Task: estimate the rev-vdW-DF2 result for GeAs4STe6 in P-3m1, #164.
Answer: formation enthalpy -0.1 eV/atom

Task: estimate the mBEEF result for Mn4NbTi3 in C2/m, #12 (remark: doubtful: it includes the strain energy of another functional's geometry).
Answer: total-energy difference E − E(ordered Fmmm) 0.928 meV/atom

Q: What does PET-OMat-S (machine-learned potential) give for Sn13C in I-4m2, #119?
A: The C44 is 27.35 GPa, the polycrystalline Poisson's ratio ν (Hill average) is 0.288, the Vickers hardness H_V from an empirical formula is 2.936 GPa, the polycrystalline longitudinal elastic wave velocity v_l is 3.434 km/s, the polycrystalline transverse sound velocity is 1.873 km/s and the θ_D from elastic constants is 193.3 K.

Q: What does r²SCAN give for Al3SbO7 in R3m (on the lattice of Al3PO7)?
A: The C13 is 165.0 GPa, the C33 is 199.6 GPa, the C44 is 103.1 GPa, the polycrystalline Poisson's ratio ν (Hill average) is 0.380, the polycrystalline longitudinal elastic wave velocity v_l is 7.582 km/s and the polycrystalline transverse sound velocity is 3.341 km/s.

Q: What does MACE-MPA-0 (machine-learned potential) give for AgScS2 in P3m1, #156?
A: The bulk modulus is 68 GPa.

Task: estimate the r²SCAN result for CZTSe (Cu2ZnSnSe4) in I-42m, #121 (+6.75% shear strain between [110] and [001]).
Answer: total energy per atom referenced to zero strain 12.10 meV/atom and tangential stress 2.476 GPa

Task: estimate the vdW-DF2 result for copper tantalum selenide (Cu3TaSe4) in I-42m, #121.
Answer: atomic volume 25 A^3/atom

Task: estimate the rVV10 result for C8H9N3O2S2 in P-1.
Answer: bulk modulus 16 GPa

Q: What does HSE06 give for Sr3Pb5O8 in I4mm (on the lattice of Ba3Pb5O8)?
A: The electron effective mass m* is 0.85 m₀.

Q: What does rev-vdW-DF2 give for boron monoselenide (BSe) in R-3m, #166?
A: The atomic volume is 16 A^3/atom.

Task: estimate the PBEsol result for ordered Ga0.5Al1.5BN3 in P3m1, #156 (at 10 GPa) (remark: doubtful).
Answer: electron effective mass m* 0.60 m₀

Q: What does WC give for Ru3WNbTi in P4mm, #99?
A: The theoretical E_g is 0.0 eV.